{"compound": "Sc3PdPt2Sn3", "space_group": "P-62m", "method": "MS2", "atomic volume [Å³/atom]": 19.1}
{"compound": "Pt5Ag3", "space_group": "Amm2", "method": "HISS", "atomic volume [Å³/atom]": 15.8}
{"compound": "Pt2ZnGa2", "space_group": "P-3m1", "system": "Ag substituting for Pt, 5.56% Ag", "method": "r2SCAN", "density of states within about 0.4 eV of the Fermi energy [states/eV per atom]": 0.296}
{"compound": "Ti4GaSn", "space_group": "P-6m2", "method": "PBEsol", "formation enthalpy [eV/atom]": -0.41}
{"compound": "Fe", "space_group": "R-3m", "system": "(0001) surface, 7.7 Å film", "method": "LDA", "remark": "doubtful", "work function [eV]": 5.53, "experiment": "Fe (Im-3m): work function = 4.5 eV (approximate value)"}
{"compound": "LaCu4In", "space_group": "F-43m", "system": "neutral V_{Cu}, 24-atom cell, chemical potentials of the pure elements", "method": "LDA", "remark": "doubtful: it includes the strain energy of another functional's geometry", "defect formation energy [eV]": 0.98}
{"compound": "PtAuGa2", "space_group": "P-3m1", "system": "neutral H interstitial, 36-atom cell", "method": "r²SCAN+SOC", "density of states within about 0.4 eV of the Fermi energy [states/eV per atom]": 0.330}
{"compound": "La3YSc2O9", "space_group": "Cm", "system": "N_{O} (site 3 of 9), substituted fraction x = 1/27", "method": "r²SCAN+D3(BJ)", "net magnetic moment of the simulation cell (spin only) [Bohr magnetons]": 1, "maximum atom-resolved spin moment [Bohr magnetons]": 0.705}
{"compound": "(001)-oriented SrZnGa2 surface", "space_group": "Cmcm", "system": "10.1 Å thick film", "method": "PBEsol", "work function [eV]": 4.00}
{"compound": "Mo2Si3C5", "space_group": "Imm2", "method": "LDA", "density of states within about 0.4 eV of the Fermi energy [states/eV per atom]": 0.359}
{"compound": "Ti4WIn3", "space_group": "P4/mmm", "system": "neutral W_{Ti} (12-fold site), 32-atom supercell", "method": "PBEsol", "density of states within about 0.4 eV of the Fermi energy [states/eV per atom]": 0.793}
{"compound": "VTa4NbC6", "space_group": "P3m1", "method": "HSEsol", "density of states within about 0.4 eV of the Fermi energy [states/eV per atom]": 0.268}
{"compound": "Ni9Al2Si", "space_group": "P4/mmm", "method": "r2SCAN", "density of states within about 0.4 eV of the Fermi energy [states/eV per atom]": 0.901}
{"compound": "Ba2PbSrO4", "space_group": "Cmmm", "method": "MN12-SX", "calculated band gap [eV]": 3.48}
{"compound": "Sc4Ag2InAl", "space_group": "R-3m", "system": "neutral In_{Ag}, 32-atom supercell", "method": "r2SCAN", "mean outward displacement of first-shell atoms from the defect site [Å]": 0.031, "largest atomic shift in the host crystal [Å]": 0.082}
{"compound": "Zr3Ti5Co2Ag6", "space_group": "I4mm", "method": "EAM (force field)", "remark": "doubtful: it relaxed to a cell whose proportions differ from the given one's by over 8%", "aggregate shear-wave velocity VS [km s⁻¹]": 2.072, "Debye temperature from elastic wave velocities [K]": 267.2}